First-principles data

| Crystal | System | Method | Wiberg index of the scissile Ta–O bond to the leaving group | Intrinsic atomic orbital partial charge on the central tantalum atom [e] | Charge of the departing O atom in the intrinsic atomic orbital basis [e] |
|---|---|---|---|---|---|
| the transition state in the aqueous cleavage of the Ta-O bond of TaO(OH)2-OTaO(OH)2 (a cluster model of Ta2O5) by OH⁻ | 6 further explicit waters, etchant at 1 mol/L, hydrolysis; at this point: Ta-O breaks | ωB97M-V/SMD//B3LYP-D4 | 0.06 | 1.94 | -0.85 |